[r²SCAN+U] orthorhombic Bi1 Mn2 O8 Pt1 (space group Cmmm, orthorhombic): Mn quadrupolar coupling constant CQ (absolute value) = 14.5 MHz, highest zero-field quadrupole resonance frequency of the Mn nuclei = 4.33 MHz
[r2SCAN] Ni2TiSi (space group P63/mmc): Ti quadrupolar coupling constant CQ (absolute value) = 19.4 MHz, highest zero-field quadrupole resonance frequency of the Ti nuclei = 4.16 MHz, silicon electric field gradient (Vzz) = 5.25 ×10²¹ V/m², asymmetry parameter of the electric field gradient at Si = 0.00
[r2SCAN] Y3MgRu2 (space group P4/mmm): Ru quadrupolar coupling constant CQ (absolute value) = 23.5 MHz, highest zero-field quadrupole resonance frequency of the Ru nuclei = 7.05 MHz
[r2SCAN] rhombohedral I6 O18 Pa1 Rb2 (space group R-3, rhombohedral): I quadrupolar coupling constant CQ (absolute value) = 959 MHz, highest zero-field quadrupole resonance frequency of the I nuclei = 280 MHz
[r2SCAN] Rb2CrH5 (space group P4/mmm): Cr quadrupolar coupling constant CQ (absolute value) = 34.0 MHz, highest zero-field quadrupole resonance frequency of the Cr nuclei = 17.0 MHz
[r2SCAN] monoclinic Ga1 Pt1 Sc1 Si1 (space group C2/m, monoclinic): Ga quadrupolar coupling constant CQ (absolute value) = 10.4 MHz, highest zero-field quadrupole resonance frequency of the Ga nuclei = 5.19 MHz, silicon electric field gradient (Vzz) = 1.61 ×10²¹ V/m², asymmetry parameter of the electric field gradient at Si = 0.72
[r2SCAN] orthorhombic Cu1 H4 Li1 Rb2 (space group Fddd, orthorhombic): Li quadrupolar coupling constant CQ (absolute value) = 0.251 MHz, highest zero-field quadrupole resonance frequency of the Li nuclei = 0.126 MHz, copper electric field gradient (Vzz) = -1.45 ×10²¹ V/m², asymmetry parameter of the electric field gradient at Cu = 0.26, Cu quadrupolar coupling constant CQ (absolute value) = 7.72 MHz, highest zero-field quadrupole resonance frequency of the Cu nuclei = 3.90 MHz
[r2SCAN] tetragonal In1 Pt2 Sc1 Sr1 (space group I-4m2, tetragonal): Sc quadrupolar coupling constant CQ (absolute value) = 11.4 MHz, highest zero-field quadrupole resonance frequency of the Sc nuclei = 2.45 MHz, indium electric field gradient (Vzz) = 4.73 ×10²¹ V/m², asymmetry parameter of the electric field gradient at In = 0.00, In quadrupolar coupling constant CQ (absolute value) = 88.2 MHz, highest zero-field quadrupole resonance frequency of the In nuclei = 14.7 MHz
[r2SCAN] hexagonal Co2 Ti3 Zn3 (space group P-62m, hexagonal): Co quadrupolar coupling constant CQ (absolute value) = 46.2 MHz, highest zero-field quadrupole resonance frequency of the Co nuclei = 9.91 MHz, zinc electric field gradient (Vzz) = -4.97 ×10²¹ V/m², asymmetry parameter of the electric field gradient at Zn = 0.83, Zn quadrupolar coupling constant CQ (absolute value) = 14.7 MHz, highest zero-field quadrupole resonance frequency of the Zn nuclei = 3.99 MHz
[r2SCAN] orthorhombic La1 O2 Sc1 Te1 (space group Cmcm, orthorhombic): Sc quadrupolar coupling constant CQ (absolute value) = 38.6 MHz, highest zero-field quadrupole resonance frequency of the Sc nuclei = 8.26 MHz, oxygen electric field gradient (Vzz) = -0.23 ×10²¹ V/m², asymmetry parameter of the electric field gradient at O = 0.72, O quadrupolar coupling constant CQ (absolute value) = 0.141 MHz, highest zero-field quadrupole resonance frequency of the O nuclei = 0.039 MHz
[r²SCAN+rVV10] BaMgCdCl6 (space group P-31c): Mg quadrupolar coupling constant CQ (absolute value) = 0.346 MHz, highest zero-field quadrupole resonance frequency of the Mg nuclei = 0.104 MHz, cadmium electric field gradient (Vzz) = 0.68 ×10²¹ V/m², asymmetry parameter of the electric field gradient at Cd = 0.00, chlorine electric field gradient (Vzz) = -6.17 ×10²¹ V/m², asymmetry parameter of the electric field gradient at Cl = 0.42
[r2SCAN] tetragonal Co2 Hf2 Pd1 (space group P4/mbm, tetragonal): Co quadrupolar coupling constant CQ (absolute value) = 37.6 MHz, highest zero-field quadrupole resonance frequency of the Co nuclei = 7.84 MHz, palladium electric field gradient (Vzz) = 10.1 ×10²¹ V/m², asymmetry parameter of the electric field gradient at Pd = 0.00, Pd quadrupolar coupling constant CQ (absolute value) = 161 MHz, highest zero-field quadrupole resonance frequency of the Pd nuclei = 48.4 MHz